Simulation summary

## 4H-SiC, interstitial Rh atom (Rh_i), spin state with total moment 2 μB for defect charge +1 and 1 μB for defect charge 0, metastable form of the defect at charge +1
r2SCAN meta-GGA results
ΔQ (+1/0): 4.16 amu^½ Å
maximum atomic displacement between charge states +1 and 0: 0.59 angstrom

## monoclinic HfO2, interstitial N atom (N_i), spin state with total moment 0 μB for defect charge +1 and 1 μB for defect charge 0, metastable form of the defect at charge +1
DD-r2SCAN results
ΔQ (+1/0): 7.05 amu^½ Å
maximum atomic displacement between charge states +1 and 0: 0.93 angstrom

## quartz (SiO2) (P3221), substitutional Bi impurity at the Si site (Bi_Si), N↑ − N↓ equivalent to 0 μB at q = +1 and 1 μB at q = 0
DD-r2SCAN results
ΔQ (+1/0): 6.01 amu^½ Å
maximum atomic displacement between charge states +1 and 0: 0.64 angstrom

## GaN (gallium nitride), interstitial O atom (O_i), spin state with total moment 1 μB for defect charge -1 and 0 μB for defect charge -2, metastable form of the defect at charge -1
HISS results
remark: one charge is never the lowest (negative U)
ΔQ (-1/-2): 2.99 amu^½ Å
maximum atomic displacement between charge states -1 and -2: 0.32 angstrom

## beta-Si3N4 (P63/m), substitutional Ge impurity at the N site (Ge_N), 3-fold Si-coordinated N site, mean distance 1.73 Å, total magnetic moment 0 μB for q = +1 and 1 μB for q = 0
r2SCAN meta-GGA results
remark: one charge is never the lowest (negative U)
ΔQ (+1/0): 3.69 amu^½ Å
maximum atomic displacement between charge states +1 and 0: 0.39 angstrom

## InGaZnO4 (P2/m), vacancy of O next to a vacancy of Zn, with its cations ordered, on the O site with 2 Ga + 2 Zn neighbours at a mean 1.99 Å, net spin 0 μB at charge +2 and 1 μB at charge +1, in a metastable form at charge +1
r2SCAN meta-GGA results
remark: one charge is never the lowest (negative U); one charge would lose its carrier to a band
ΔQ (+2/+1): 4.06 amu^½ Å
maximum atomic displacement between charge states +2 and +1: 0.32 angstrom

## diamond cubic Si (Fd-3m), S on Si's site next to a vacancy of Si, net spin 0 μB at charge 0 and 1 μB at charge -1
DD-r2SCAN results
remark: the spin is unsure
ΔQ (0/-1): 3.56 amu^½ Å
maximum atomic displacement between charge states 0 and -1: 0.37 angstrom

## H interstitial close to the Si(110)/SiO2 interface, bonded to 2 Si (charge +1) or 1 Si (charge -1), 7.5 Å into Si from interface 2
HSE06 hybrid DFT results
remark: one site in one model; this method missed its lab check; includes rebonding
ΔQ (+1/-1): 5.1 amu^½ Å

## alpha-Al2O3 (R-3c), Ru on Al's site, net spin 2 μB at charge +1 and 1 μB at charge 0
r2SCAN meta-GGA results
ΔQ (+1/0): 0.89 amu^½ Å
maximum atomic displacement between charge states +1 and 0: 0.08 angstrom

## zinc-blende SiGe (F-43m), vacancy–F defect pair (Va_Ge–F_i), chemically ordered alloy, total spin moment of 2 μ_B in the -1 charge state and 1 μ_B in the -2 charge state
r2SCAN meta-GGA results
remark: the spin is unsure; one charge would lose its carrier to a band
ΔQ (-1/-2): 2.51 amu^½ Å
maximum atomic displacement between charge states -1 and -2: 0.13 angstrom

## Ge, substitutional Se dopant (Se_Ge), N↑ − N↓ equivalent to 1 μB at q = +1 and 0 μB at q = 0
DD-r2SCAN results
ΔQ (+1/0): 0.42 amu^½ Å
maximum atomic displacement between charge states +1 and 0: 0.01 angstrom

## GaAs (gallium arsenide), substitutional Ru impurity at the Ga site (Ru_Ga), N↑ − N↓ equivalent to 1 μB at q = 0 and 2 μB at q = -1
r2SCAN meta-GGA results
remark: the spin is unsure
ΔQ (0/-1): 2.48 amu^½ Å
maximum atomic displacement between charge states 0 and -1: 0.10 angstrom

## β-Ga2O3 (C2/m), W on Ga's site, on the Ga site with 6 O neighbours at a mean 2.00 Å, net spin 2 μB at charge +1 and 3 μB at charge 0
HISS results
ΔQ (+1/0): 1.50 amu^½ Å
maximum atomic displacement between charge states +1 and 0: 0.11 angstrom